Cu5Ga (P-62m, #189), (0001) face
functional: learned potential, on a structure that it relaxed and DFT didn't
adsorption energy of H by a learned potential, on a structure that it relaxed and DFT didn't: -0.32 eV
adsorption energy of CH3 by a learned potential, on a structure that it relaxed and DFT didn't: 0.78 eV
adsorption energy of H less that of CH3 by a learned potential, on a structure that it relaxed and DFT didn't: -1.10 eV